Relaxed structures from a DFT study of W on Si's site at the 30° Shockley partial in Si (Fd-3m)

They can include metastable forms and reference structures, such as a clean host or a free molecule. Learned potentials proposed many of the starting structures, and made any amorphous part.

The defect in the dipole's cell (Si575W, charge +1, net moment 1 μB), relaxed in r2SCAN:
576
Lattice="20.5541 -18.8822 0.9265 19.5229 18.8822 -0.7957 0 0 15.3992" pbc="T T T"
Si 11.99 9.024 -0.317
Si 27.569 9.82 -0.263
Si 25.387 6.669 -0.165
Si 25.364 9.018 -0.182
Si 14.23 9.805 -0.205
Si 14.254 12.173 -0.192
Si 16.552 3.531 -0.079
Si 23.237 3.528 -0.055
Si 16.5 5.887 -0.149
Si 23.177 5.881 -0.117
Si 18.726 6.666 -0.119
Si 18.706 9.022 -0.14
Si 20.93 9.805 -0.135
Si 20.938 12.161 -0.111
Si 16.497 12.946 -0.124
Si 23.157 12.948 -0.136
Si 16.555 15.306 -0.061
Si 23.19 15.304 -0.073
Si 21.028 2.74 -0.034
Si 18.795 16.102 -0.029
Si 12.379 -0.411 0.142
Si 18.93 -0.395 0.093
Si 25.768 -0.37 0.11
Si 14.553 0.389 0.073
Si 21.139 0.387 0.083
Si 28.042 0.429 0.108
Si 19.056 -2.747 0.187
Si 12.423 -2.777 0.266
Si 25.795 -2.725 0.279
Si 28.083 -6.666 0.409
Si 10.288 -6.033 0.433
Si 10.283 -3.724 0.434
Si 30.313 -5.853 0.509
Si 30.306 -3.464 0.457
Si 8.049 -6.729 0.554
Si 5.874 -2.774 0.666
Si 32.585 -2.781 0.74
Si 5.944 -0.393 0.842
Si 3.778 0.409 0.932
Si 32.629 -0.435 1.024
Si 39.531 -0.411 1.06
Si 37.335 0.406 1.088
Si 4.059 2.762 1.156
Si 6.329 3.527 1.24
Si 6.374 5.892 1.317
Si 33.102 3.609 1.409
Si 30.877 2.853 1.492
Si 33.133 5.959 1.469
Si 8.624 6.643 1.519
Si 28.707 6.706 1.612
Si 28.694 9.049 1.635
Si 10.873 9.833 1.581
Si 9.181 -0.623 1.714
Si 10.949 2.692 1.68
Si 13.135 5.877 1.682
Si 26.511 5.89 1.748
Si 15.355 9.028 1.733
Si 13.174 3.514 1.764
Si 26.565 3.536 1.808
Si 19.845 5.88 1.815
Si 15.366 6.665 1.76
Si 22.062 6.663 1.806
Si 22.038 9.015 1.787
Si 17.588 9.806 1.781
Si 24.254 9.798 1.751
Si 24.253 12.147 1.771
Si 17.604 12.166 1.804
Si 19.834 12.951 1.822
Si 17.684 2.743 1.868
Si 24.365 2.741 1.869
Si 19.902 3.525 1.876
Si 19.882 15.308 1.889
Si 22.108 16.105 1.875
Si 15.603 -0.399 2.046
Si 22.303 -0.399 1.996
Si 11.243 0.367 2.038
Si 17.81 0.391 2.012
Si 24.518 0.389 1.969
Si 17.959 -16.108 2.079
Si 20.188 -15.313 2.069
Si 20.241 -12.954 2.144
Si 20.188 -3.531 2.119
Si 15.729 -2.752 2.131
Si 22.408 -2.751 2.129
Si 29.308 -0.205 2.137
Si 15.824 -12.153 2.19
Si 22.473 -12.17 2.164
Si 15.822 -9.802 2.222
Si 22.495 -9.806 2.196
Si 18.04 -9.021 2.188
Si 24.731 -9.023 2.246
Si 18.019 -6.668 2.179
Si 24.734 -6.652 2.229
Si 13.572 -5.903 2.241
Si 20.239 -5.886 2.172
Si 13.529 -3.55 2.192
Si 26.968 -3.467 2.237
Si 11.388 -9.061 2.345
Si 26.973 -5.85 2.31
Si 9.167 -2.883 2.324
Si 29.215 -2.61 2.339
Si 29.197 -9.857 2.405
Si 11.376 -6.723 2.368
Si 31.439 -6.667 2.468
Si 6.941 -5.957 2.496
Si 6.959 -3.618 2.541
Si 33.683 -5.904 2.642
Si 33.722 -3.529 2.704
Si 7.248 0.365 2.691
W 31.56 0.898 2.727
Si 35.987 -2.789 2.792
Si 2.706 -0.409 2.85
Si 0.513 0.401 2.896
Si 36.194 -0.427 2.967
Si 34.034 0.463 3.122
Si 7.474 2.704 3.148
Si 34.177 2.831 3.332
Si 32.032 6.717 3.418
Si 9.746 3.43 3.536
Si 29.817 3.616 3.513
Si 9.751 5.821 3.478
Si 29.817 5.959 3.521
Si 11.99 9.025 3.534
Si 11.987 6.644 3.58
Si 14.226 9.815 3.642
Si 27.582 9.81 3.58
Si 14.32 2.735 3.731
Si 27.656 2.744 3.744
Si 16.495 5.882 3.701
Si 23.185 5.88 3.728
Si 18.722 6.663 3.73
Si 25.396 6.672 3.677
Si 18.706 9.021 3.708
Si 25.369 9.022 3.664
Si 20.93 9.805 3.714
Si 14.244 12.189 3.659
Si 20.943 12.163 3.736
Si 23.166 12.949 3.711
Si 16.487 12.955 3.727
Si 21.033 2.74 3.81
Si 16.546 3.524 3.771
Si 23.241 3.526 3.787
Si 16.536 15.317 3.8
Si 23.211 15.307 3.771
Si 18.775 16.105 3.822
Si 18.967 -0.395 3.927
Si 25.583 -0.398 3.934
Si 21.175 0.388 3.911
Si 27.784 0.385 3.867
Si 21.27 -16.115 3.986
Si 16.888 -15.294 4.03
Si 23.514 -15.321 4.014
Si 19.063 -2.749 4.032
Si 12.228 -0.428 4.047
Si 14.443 0.385 3.952
Si 23.573 -12.962 4.091
Si 16.915 -12.94 4.103
Si 19.139 -12.164 4.078
Si 19.147 -9.808 4.111
Si 21.372 -9.029 4.117
Si 21.356 -6.672 4.105
Si 16.905 -5.89 4.105
Si 23.583 -5.894 4.136
Si 16.853 -3.537 4.055
Si 23.538 -3.538 4.074
Si 12.416 -2.774 4.122
Si 25.763 -2.746 4.118
Si 25.816 -12.188 4.159
Si 12.507 -9.831 4.239
Si 25.843 -9.82 4.184
Si 14.713 -9.028 4.16
Si 14.694 -6.678 4.153
Si 28.083 -9.043 4.302
Si 28.092 -6.663 4.26
Si 10.244 -5.912 4.289
Si 10.225 -3.552 4.296
Si 30.339 -3.466 4.305
Si 8.046 -6.725 4.402
Si 30.33 -5.853 4.364
Si 5.915 -2.794 4.507
Si 32.613 -2.75 4.641
Si 6.124 -0.431 4.629
Si 3.914 0.391 4.734
Si 39.441 -0.405 4.917
Si 32.885 -0.411 4.992
Si 37.229 0.406 4.972
Si 4.078 2.755 4.995
Si 30.758 0.542 5.053
Si 6.342 3.518 5.072
Si 6.382 5.886 5.158
Si 33.11 3.632 5.291
Si 33.129 5.969 5.332
Si 30.915 2.851 5.427
Si 8.629 6.642 5.364
Si 10.874 9.833 5.434
Si 10.922 2.679 5.545
Si 13.127 5.866 5.535
Si 28.707 6.691 5.482
Si 28.695 9.038 5.487
Si 13.16 3.498 5.619
Si 26.503 5.896 5.6
Si 15.36 6.659 5.608
Si 15.353 9.024 5.578
Si 22.038 9.014 5.634
Si 17.587 9.804 5.627
Si 24.253 9.796 5.598
Si 24.249 12.144 5.624
Si 17.606 12.164 5.647
Si 17.688 2.743 5.713
Si 24.348 2.741 5.723
Si 19.905 3.525 5.722
Si 26.543 3.546 5.656
Si 19.847 5.879 5.661
Si 22.064 6.661 5.651
Si 19.836 12.951 5.665
Si 19.887 15.31 5.728
Si 22.115 16.106 5.712
Si 17.836 0.391 5.831
Si 24.468 0.39 5.848
Si 17.938 -16.113 5.942
Si 20.172 -15.319 5.922
Si 15.637 -0.4 5.85
Si 22.267 -0.401 5.865
Si 28.833 -0.434 5.867
Si 20.229 -12.961 5.997
Si 15.823 -12.15 6.048
Si 22.461 -12.177 6.016
Si 22.482 -9.818 6.047
Si 18.039 -9.022 6.042
Si 18.016 -6.669 6.033
Si 20.235 -5.889 6.024
Si 13.536 -3.554 6.04
Si 20.183 -3.534 5.97
Si 15.734 -2.754 5.972
Si 22.401 -2.754 5.98
Si 11.092 0.347 5.989
Si 15.822 -9.801 6.077
Si 24.716 -9.042 6.097
Si 24.707 -6.682 6.078
Si 13.576 -5.907 6.082
Si 26.899 -3.54 6.084
Si 11.387 -9.067 6.169
Si 11.379 -6.729 6.168
Si 26.939 -5.901 6.158
Si 29.137 -2.752 6.174
Si 29.199 -9.857 6.254
Si 31.443 -6.667 6.326
Si 6.936 -5.96 6.348
Si 9.143 -2.873 6.302
Si 6.942 -3.622 6.418
Si 33.685 -5.901 6.508
Si 33.73 -3.53 6.588
Si 2.75 -0.405 6.635
Si 7.088 0.393 6.642
Si 35.986 -2.766 6.661
Si 0.549 0.401 6.691
Si 36.11 -0.398 6.892
Si 9.139 -0.62 6.956
Si 33.904 0.456 7.009
Si 7.445 2.722 7.017
Si 34.159 2.807 7.179
Si 9.744 5.827 7.332
Si 32.022 6.73 7.279
Si 9.731 3.439 7.392
Si 29.821 3.572 7.408
Si 29.821 5.925 7.392
Si 11.984 6.643 7.431
Si 11.992 9.022 7.383
Si 27.571 9.813 7.421
Si 16.502 5.885 7.547
Si 25.386 6.671 7.53
Si 25.364 9.019 7.514
Si 14.231 9.806 7.491
Si 14.257 12.174 7.506
Si 14.334 2.734 7.577
Si 27.641 2.767 7.587
Si 16.554 3.529 7.618
Si 23.23 3.528 7.64
Si 23.176 5.88 7.579
Si 18.727 6.665 7.578
Si 18.707 9.022 7.556
Si 20.93 9.804 7.562
Si 20.937 12.162 7.585
Si 23.156 12.948 7.561
Si 16.498 12.95 7.572
Si 16.557 15.31 7.641
Si 23.189 15.305 7.623
Si 21.023 2.739 7.662
Si 18.797 16.105 7.668
Si 21.278 -16.117 7.826
Si 12.382 -0.411 7.843
Si 18.927 -0.397 7.789
Si 25.585 -0.406 7.788
Si 14.557 0.388 7.773
Si 21.134 0.386 7.774
Si 27.771 0.419 7.761
Si 16.863 -15.307 7.892
Si 23.521 -15.326 7.852
Si 23.576 -12.967 7.934
Si 19.131 -12.17 7.931
Si 16.846 -3.534 7.907
Si 23.528 -3.542 7.927
Si 19.055 -2.75 7.884
Si 16.908 -12.951 7.958
Si 25.82 -12.198 8.004
Si 19.145 -9.813 7.962
Si 25.841 -9.83 8.032
Si 14.707 -9.027 8.012
Si 21.369 -9.032 7.969
Si 14.684 -6.677 8.006
Si 21.353 -6.676 7.956
Si 16.896 -5.888 7.957
Si 23.579 -5.899 7.988
Si 12.424 -2.778 7.965
Si 25.752 -2.756 7.974
Si 12.492 -9.807 8.094
Si 28.083 -6.671 8.113
Si 10.288 -6.034 8.131
Si 10.284 -3.725 8.132
Si 28.081 -9.05 8.153
Si 8.05 -6.734 8.244
Si 30.32 -5.854 8.216
Si 30.323 -3.466 8.171
Si 5.873 -2.773 8.361
Si 32.592 -2.718 8.51
Si 5.94 -0.392 8.533
Si 3.771 0.409 8.62
Si 39.53 -0.409 8.74
Si 37.338 0.403 8.781
Si 4.057 2.762 8.853
Si 6.327 3.526 8.938
Si 32.798 -0.373 8.951
Si 6.373 5.891 9.017
Si 33.106 3.621 9.141
Si 33.132 5.958 9.179
Si 8.623 6.641 9.219
Si 28.692 6.731 9.313
Si 28.686 9.067 9.329
Si 10.874 9.83 9.282
Si 9.179 -0.623 9.412
Si 10.949 2.692 9.38
Si 30.902 2.874 9.35
Si 13.136 5.875 9.382
Si 26.501 5.901 9.45
Si 15.359 9.023 9.428
Si 24.254 9.799 9.449
Si 13.175 3.512 9.464
Si 26.54 3.549 9.515
Si 19.846 5.879 9.514
Si 15.368 6.662 9.456
Si 22.063 6.662 9.505
Si 22.038 9.015 9.485
Si 17.59 9.805 9.478
Si 24.252 12.148 9.469
Si 17.608 12.164 9.499
Si 19.836 12.95 9.519
Si 17.685 2.743 9.568
Si 24.345 2.744 9.572
Si 19.903 3.524 9.577
Si 19.887 15.308 9.585
Si 22.111 16.105 9.572
Si 15.609 -0.398 9.748
Si 22.264 -0.402 9.708
Si 28.819 -0.386 9.719
Si 11.242 0.366 9.737
Si 17.819 0.391 9.716
Si 24.461 0.391 9.693
Si 17.962 -16.114 9.784
Si 20.187 -15.318 9.768
Si 20.238 -12.96 9.844
Si 20.18 -3.535 9.821
Si 15.732 -2.751 9.831
Si 22.397 -2.754 9.833
Si 22.468 -12.179 9.863
Si 15.821 -12.15 9.899
Si 15.822 -9.801 9.926
Si 22.485 -9.819 9.896
Si 18.039 -9.022 9.89
Si 24.718 -9.043 9.946
Si 18.017 -6.669 9.88
Si 24.706 -6.682 9.929
Si 13.573 -5.901 9.941
Si 20.234 -5.889 9.874
Si 13.531 -3.548 9.892
Si 26.898 -3.534 9.938
Si 11.386 -9.056 10.048
Si 26.937 -5.897 10.01
Si 9.167 -2.883 10.022
Si 29.122 -2.716 10.024
Si 30.884 0.614 9.966
Si 29.198 -9.859 10.106
Si 11.376 -6.719 10.069
Si 31.449 -6.671 10.169
Si 6.941 -5.958 10.188
Si 6.957 -3.619 10.235
Si 33.697 -5.912 10.347
Si 33.745 -3.547 10.41
Si 7.242 0.364 10.388
Si 36.011 -2.778 10.497
Si 2.709 -0.408 10.541
Si 0.518 0.4 10.585
Si 36.286 -0.422 10.702
Si 34.128 0.389 10.785
Si 7.472 2.703 10.847
Si 34.202 2.767 11.002
Si 32.028 6.726 11.123
Si 9.744 3.428 11.236
Si 29.787 3.726 11.231
Si 9.75 5.819 11.178
Si 29.789 6.035 11.239
Si 11.991 9.022 11.234
Si 11.986 6.641 11.28
Si 14.232 9.8 11.34
Si 27.576 9.824 11.278
Si 14.32 2.735 11.431
Si 27.655 2.77 11.436
Si 16.496 5.882 11.401
Si 23.182 5.882 11.432
Si 18.723 6.663 11.43
Si 25.391 6.676 11.383
Si 18.707 9.021 11.407
Si 25.367 9.027 11.366
Si 20.931 9.805 11.413
Si 14.257 12.166 11.353
Si 20.944 12.163 11.435
Si 16.496 12.945 11.426
Si 23.166 12.949 11.411
Si 21.031 2.741 11.515
Si 16.547 3.524 11.472
Si 23.237 3.528 11.495
Si 16.553 15.304 11.492
Si 23.211 15.307 11.471
Si 18.789 16.103 11.523
Si 18.972 -0.393 11.641
Si 21.18 0.39 11.638
Si 27.711 0.406 11.619
Si 21.273 -16.116 11.684
Si 16.882 -15.308 11.732
Si 23.515 -15.322 11.714
Si 19.065 -2.746 11.738
Si 12.228 -0.427 11.746
Si 25.539 -0.397 11.656
Si 14.444 0.386 11.652
Si 16.919 -12.951 11.802
Si 23.573 -12.963 11.791
Si 19.138 -12.167 11.778
Si 19.147 -9.811 11.811
Si 21.371 -9.03 11.818
Si 21.353 -6.674 11.807
Si 16.908 -5.886 11.807
Si 23.578 -5.897 11.839
Si 16.855 -3.534 11.757
Si 23.529 -3.54 11.779
Si 12.416 -2.772 11.821
Si 25.749 -2.747 11.827
Si 25.816 -12.19 11.859
Si 12.511 -9.825 11.942
Si 25.842 -9.822 11.885
Si 14.716 -9.021 11.861
Si 14.696 -6.672 11.854
Si 28.082 -9.045 12.003
Si 28.091 -6.665 11.959
Si 10.243 -5.909 11.989
Si 10.224 -3.549 11.996
Si 30.342 -3.461 12.001
Si 8.042 -6.715 12.1
Si 30.329 -5.849 12.055
Si 5.915 -2.796 12.206
Si 32.629 -2.744 12.327
Si 6.12 -0.433 12.329
Si 3.91 0.39 12.435
Si 30.946 0.607 12.425
Si 39.496 -0.411 12.632
Si 32.999 -0.414 12.68
Si 37.309 0.399 12.676
Si 4.078 2.754 12.695
Si 6.342 3.517 12.773
Si 33.139 3.618 12.949
Si 6.382 5.886 12.859
Si 30.943 2.869 13.043
Si 33.147 5.957 13.018
Si 8.629 6.642 13.064
Si 10.873 9.835 13.131
Si 10.921 2.678 13.245
Si 13.127 5.865 13.235
Si 28.688 6.747 13.189
Si 28.685 9.078 13.195
Si 13.159 3.498 13.318
Si 26.503 5.9 13.305
Si 15.361 6.657 13.309
Si 15.355 9.021 13.281
Si 22.037 9.016 13.336
Si 17.589 9.801 13.329
Si 24.253 9.797 13.302
Si 24.249 12.146 13.326
Si 17.609 12.161 13.349
Si 17.689 2.745 13.416
Si 24.354 2.742 13.428
Si 19.905 3.527 13.427
Si 26.547 3.545 13.36
Si 19.847 5.881 13.363
Si 22.063 6.663 13.354
Si 19.839 12.949 13.368
Si 19.891 15.307 13.431
Si 22.118 16.106 13.415
Si 29.023 -0.342 13.471
Si 17.834 0.394 13.538
Si 17.955 -16.115 13.637
Si 20.182 -15.316 13.624
Si 15.636 -0.398 13.553
Si 22.299 -0.395 13.595
Si 24.514 0.394 13.603
Si 20.236 -12.958 13.696
Si 22.466 -12.171 13.716
Si 15.831 -12.145 13.74
Si 22.488 -9.811 13.747
Si 18.044 -9.017 13.741
Si 18.021 -6.665 13.734
Si 20.24 -5.884 13.727
Si 13.536 -3.551 13.74
Si 20.189 -3.529 13.676
Si 15.734 -2.751 13.673
Si 22.409 -2.748 13.69
Si 11.09 0.348 13.687
Si 15.828 -9.796 13.775
Si 24.722 -9.032 13.797
Si 24.718 -6.668 13.777
Si 13.577 -5.902 13.782
Si 26.925 -3.51 13.78
Si 29.159 -2.689 13.85
Si 11.388 -9.059 13.869
Si 11.38 -6.723 13.868
Si 26.952 -5.879 13.854
Si 29.199 -9.857 13.954
Si 31.442 -6.664 14.019
Si 9.142 -2.872 14.002
Si 6.935 -5.96 14.052
Si 6.941 -3.622 14.12
Si 33.695 -5.926 14.195
Si 33.747 -3.567 14.246
Si 36.001 -2.782 14.349
Si 2.763 -0.406 14.349
Si 7.085 0.392 14.343
Si 0.566 0.399 14.41
Si 36.187 -0.422 14.583
Si 9.138 -0.62 14.657
Si 33.994 0.408 14.679
Si 7.445 2.721 14.717
Si 34.168 2.771 14.853
Si 29.816 3.611 14.992
Si 9.743 5.826 15.032
Si 32.036 6.731 14.96
Si 9.73 3.438 15.092
Si 29.828 5.954 15.064
Si 11.983 6.644 15.13
Si 14.332 2.735 15.277
Si 27.673 2.75 15.275
Si 21.283 -16.115 15.529
Si 16.862 -15.312 15.581
Si 23.525 -15.324 15.555
Si 23.579 -12.964 15.635
Si 19.136 -12.167 15.629
Si 16.846 -3.532 15.607
Si 23.561 -3.519 15.629
Si 16.913 -12.953 15.65
Si 25.821 -12.195 15.704
Si 19.151 -9.808 15.661
Si 25.843 -9.826 15.732
Si 14.711 -9.022 15.708
Si 21.377 -9.023 15.669
Si 14.686 -6.674 15.705
Si 21.368 -6.664 15.657
Si 16.898 -5.885 15.657
Si 23.598 -5.879 15.689
Si 12.498 -9.806 15.789
Si 28.08 -9.047 15.852
